According to B2GP-PLYP-D3(BJ)//ωB97X-D3(BJ), the Br⁻ + CFCl2⁺ ion-pair channel of gas-phase CFCl2Br under electron impact (remark: not checked against measurements) has a thermodynamic threshold energy at 0 K of 7.38 eV.